With DFT-r2SCAN, we obtain for Ta5Mn3 [P4/mmm] an atomic volume of 15.2 Å³/atom. Calculations on CaPt2B [P6222, #180] with DFT-r2SCAN yield an E_form of -0.88 eV/atom. Calculations on Mg3InN [Pm-3m, #221] with DFT-r2SCAN yield a net magnetic moment μ of 0.00 μB/atom. Calculations on the (0001) surface of corundum-type Ti2O3 [R-3c] with DFT-r2SCAN yield a surface energy of 1.84 J/m^2. Calculations on BaV4O9 [P2/c, #13] with r²SCAN+U yield a largest atom-resolved magnetic moment of 0.78 μB, a magnetisation μ_0M of 0.00 T and an energetic preference for ferromagnetism over the lowest-lying alternative ordering of -2.5 meV per magnetic atom. Calculations on VCr2C2 [Cmc21, #36] (double counting: fixed, bands: r2scan, kelvin: 600) with r²SCAN+DMFT at 600 K with a fixed double counting yield a share of the density of states projected onto magnetic ions at the poorer gap edge in dynamical mean-field theory (0 if there is no gap or a wide band sets it) of 0.00 %. Calculations on AlTi2O5 [Cmcm, #63] with r²SCAN+U (remark: the magnetic order is undecided) yield a net magnetic moment μ of 0.12 μB/atom. Calculations on Mg2Si5N8 [Cc, #9] with diffusion Monte Carlo on cohesion (with LDA's fixed nodes, against r²SCAN) yield a cohesive energy correction ΔE_coh from diffusion quantum Monte Carlo of 0.01 eV/atom.